Calculated properties

Crystal, System, Functional, Remark, Shortest bond length N-Al [Å], Longest bond length N-Al [Å], Bond length N-Al (to the adsorbate) [Å]
bare AlN(10-10) surface, "surface N atom (bonded to 3 Al, and to Al of the adsorbate; 0.2 Å above the adsorbate-free surface's top heavy atom; one of 2 alike) beside reacted AlMe2Cl (split into CH3AlCl (on Al and N) and CH3 (on Al)), coverage 1.08 per nm²", r2SCAN+rVV10, other products may be lower, 1.88, 1.97, 1.96